- interstitial B at the coincidence interface of C54 TiSi2(001) with two sheets of graphene, one solute atom per 0.59 nm², matched at 1:4 surface cells, rotated by 0.1°, graphene strained by -2.8% and -3.4%, with a the shortest axis and c the longest: rev-vdW-DF2 (remark: not checked against measurements; an idealized interface, with no sites tried inside the graphene) minimum segregation energy over all sites, referenced to an interstitial site in bulk TiSi2 (negative = attractive) -0.06 eV
- interstitial N at the metastable form of the coincidence interface of C54 TiSi2(001) with N-terminated wurtzite AlN(000-1), most stable interstitial site, one solute atom per 0.79 nm², matched at 4:9 surface cells, rotated by 0.1°, AlN strained by 2.5% and 1.9%, with a the shortest axis and c the longest: DFT-r2SCAN (remark: not checked against measurements; an idealized interface, with no sites tried inside the AlN; the clean interface may be only metastable) solute segregation energy from a bulk interstitial position in TiSi2 (negative for binding) -2.60 eV
- interstitial H at the coherent interface of C54 TiSi2(001) with O-terminated α-quartz SiO2(0001), most stable interstitial site, one solute atom per 0.59 nm², matched at 1:1 surface cells, rotated by 0.1°, SiO2 strained by -2.9% and -3.4%, with a the shortest axis and c the longest: DFT-r2SCAN (remark: not checked against measurements; an idealized interface, with no sites tried inside the SiO2) solute segregation energy from a bulk interstitial position in TiSi2 (negative for binding) -0.58 eV
- C in an interstitial position at the (131) twin GB of C54 TiSi2, most stable interstitial site, one solute atom per 0.73 nm², with a the shortest axis and c the longest: DFT-r2SCAN (remark: not checked against measurements) solute segregation energy from a bulk interstitial position in TiSi2 (negative for binding) -1.28 eV
- interstitial F at the coincidence interface of C54 TiSi2(001) with Ru(0001), one solute atom per 0.79 nm², matched at 1:3 surface cells, rotated by 29.9°, Ru strained by 2% and 1.4%, with a the shortest axis and c the longest: RPBE (remark: not checked against measurements; an idealized interface, with no sites tried inside the Ru) minimum segregation energy over all sites, referenced to an interstitial site in bulk TiSi2 (negative = attractive) -0.49 eV
- interstitial B at the coincidence interface of C54 TiSi2(001) with Si-terminated 3C-SiC(111), interfacial area of 0.59 nm² per solute, 3:7 surface-cell matching, rotated 10.7°, strains of 1.6% and 1% applied to SiC, a the shortest and c the longest lattice axis: RPBE (remark: not checked against measurements; an idealized interface, with no sites tried inside the SiC) minimum segregation energy over all sites, referenced to an interstitial site in bulk TiSi2 (negative = attractive) -0.33 eV
- interstitial C at the coincidence interface of C54 TiSi2(001) with bcc Ta(110), most stable interstitial site, one solute atom per 1.18 nm², matched at 6:15 surface cells, rotated by 10.7°, Ta strained by 1.6% and 0.2%, with a the shortest axis and c the longest: DFT-r2SCAN (remark: not checked against measurements; an idealized interface, with no sites tried inside the Ta) solute segregation energy from a bulk interstitial position in TiSi2 (negative for binding) -3.20 eV
- C54 TiSi2(001)/Ti-terminated TiN(111) coincidence interface containing interstitial O, most stable interstitial site, one solute atom per 1.38 nm², matched at 7:19 surface cells, rotated by 4.2°, TiN strained by -3.1% and -3.6%, with a the shortest axis and c the longest: DFT-r2SCAN (remark: not checked against measurements; an idealized interface, with no sites tried inside the TiN; may not be fully relaxed; the host has moments that may be an artifact; the interface was relaxed in a higher electronic state) solute segregation energy from a bulk interstitial position in TiSi2 (negative for binding) -2.77 eV